According to r²SCAN with HSE06 band edges, a Cl atom occupying an O lattice site in NaPO3NH3 (space group P63) has a 0–0 transition energy for hole capture starting from charge state -1 of 4.19 eV, a Franck–Condon shift for hole capture at charge -1 of 1.41 eV, a mean phonon energy E_ph for capture of a hole by the -1 charge state of 109 meV, a crossing-point barrier for nonradiative multiphonon hole capture by the center in charge state -1 of 1.37 eV, an E_em (radiative h⁺ capture, initial charge -1) of 2.78 eV and a free-to-bound emission linewidth at 300 K (hole capture in charge state -1) of 0.94 eV.